{"compound": "amorphous HfO2 with 6.7 OH per nm², carrying the product of O-H* + MoO2Br2 → O-MoO2Br* + HBr", "system": "H2 adsorbed, 1.19 nm² cell, gas at 10 Pa", "method": "transition-state theory on r2SCAN+rVV10", "remark": "not checked against measurements; one patch of a glass that a learned potential made", "log10 of the equilibrium fractional coverage by the intact molecule at 250 °C, ignoring reactions": -7.5}
{"compound": "W(110) (clean surface)", "system": "tetrakis(dimethylamido)hafnium adsorbed on a full inhibitor layer of diethyl disulfide (bound by Et2S2 → 2 C2H5S*; 2.7 per nm²), less one molecule per cell,, 1.48 nm² supercell, gas pressure 10 Pa", "method": "transition-state theory on optB88-vdW//r2SCAN+rVV10", "remark": "not checked against measurements; with estimated vibrations", "log10 of the equilibrium fractional coverage by the intact molecule at 250 °C, ignoring reactions": -5.2}
{"compound": "wurtzite CoO(0001) with 5.7 bridging OH per nm² (a model of cobalt's native oxide), carrying the product of Ru(EtCp)2 → C14H17Ru* + H* (by C-H scission, and then H2O leaves to the gas, taking the surface's OH with it)", "system": "H2 adsorbed, 1.40 nm² supercell, gas pressure 10 Pa", "method": "transition-state theory on rev-vdW-DF2//r2SCAN+rVV10", "remark": "not checked against measurements; the precursor's own reaction is doubtful; this method nearly closes the oxide's gap", "log10 of the equilibrium fractional coverage by the intact molecule at 250 °C, ignoring reactions": -7.4}
{"compound": "bare cubic TaN(100), distorted", "system": "pentakis(dimethylamido)tantalum adsorbed on a full inhibitor layer of aniline (bound by aniline → C6H6N* + ½ H2; 3.9 per nm²), less one molecule per cell,, 1.54 nm² supercell, gas pressure 10 Pa", "method": "transition-state theory on rev-vdW-DF2//r2SCAN+rVV10", "remark": "not checked against measurements; its electronic state is in doubt; the ideal slab's distortion is peculiar to this cell; with estimated vibrations", "log10 of the equilibrium fractional coverage by the intact molecule at 250 °C, ignoring reactions": -8.4}
{"compound": "methylated amorphous SiO2 (a model of SiOCH), with 2.8 Si-CH3 and 1.4 OH per nm², carrying the product of O-H* + CoCp2 → O-Co(C5H5)* + CpH", "system": "H2 adsorbed, 1.45 nm² supercell, gas pressure 10 Pa", "method": "transition-state theory on rev-vdW-DF2//r2SCAN+rVV10", "remark": "not checked against measurements; one patch of a glass that a learned potential made; the precursor's own reaction is doubtful; the slab may have a lower form", "log10 of the equilibrium fractional coverage by the intact molecule at 250 °C, ignoring reactions": -4.6}
{"compound": "pristine (100) surface of TiN", "system": "Mo(CO)6 adsorbed on a full inhibitor layer of benzotriazole (bound by benzotriazole → C6H4N3* + ½ H2; 5.0 per nm²), 1.78 nm² supercell, gas pressure 10 Pa", "method": "transition-state theory on optB88-vdW//r2SCAN+rVV10", "remark": "not checked against measurements; with estimated vibrations", "log10 of the equilibrium fractional coverage by the intact molecule at 250 °C, ignoring reactions": -8.5}
{"compound": "non-crystalline Al2O3 with 7.2 surface OH groups per square nanometer", "system": "diethylzinc adsorbed on a full inhibitor layer of (dimethylamino)trimethylsilane (bound by SiMe3(NMe2) + H* → SiC3H9* + C2H7N; 2.7 per nm²), less one molecule per cell,, 1.11 nm² supercell, gas pressure 10 Pa", "method": "transition-state theory on rev-vdW-DF2//r2SCAN+rVV10", "remark": "not checked against measurements; one patch of a glass that a learned potential made; the slab has a lower form; with estimated vibrations", "log10 of the equilibrium fractional coverage by the intact molecule at 250 °C, ignoring reactions": -5.1}
{"compound": "amorphous-like RuO2 layer on Ru(0001) with 3.8 surface OH per nm² (modelling Ru's native oxide)", "system": "MoCl5 adsorbed on a full inhibitor layer of acetylacetone (enol) (bound by Hacac + OH* → C5H7O2* + H2O; 2.5 per nm²), less one molecule per cell,, 1.57 nm² supercell, gas pressure 10 Pa", "method": "transition-state theory on rev-vdW-DF2//r2SCAN+rVV10", "remark": "not checked against measurements; its electronic state is in doubt; one patch of a glass that a learned potential made; with estimated vibrations", "log10 of the equilibrium fractional coverage by the intact molecule at 400 °C, ignoring reactions": -0.2}